Simulation summary

r2SCAN on HSE06 geometries gives the point defect Ca_Si in 4H-SiC (4H polytype, charge -1, spin 1/2, on the quasi-cubic site of Si, about Cs symmetry, nucleus: C with 4 Si at 1.87 to 1.90 Å, 2.73 Å from the atom with the most spin, mean of 2 alike) (remark: in a test radical the isotropic part was over 25% off the all-electron value) an isotropic ¹³C hyperfine coupling constant of 18.5 MHz and a ¹³C anisotropic hyperfine parameter b (A∥ = a + 2b) of 6.44 MHz.
DD-PBE0 on HSE06 geometries predicts that the Sn_C–V_C complex in diamond (C) (charge +1, spin 1/2, about C2h symmetry, nucleus: C with 4 C at 1.54 to 1.56 Å, 4.49 Å from the atom with the most spin, mean of 4 alike) has an isotropic ¹³C hyperfine coupling constant of 3.45 MHz, a ¹³C anisotropic hyperfine parameter b (A∥ = a + 2b) of 0.69 MHz and a net spin within the atom's Voronoi cell of 0.004 electrons.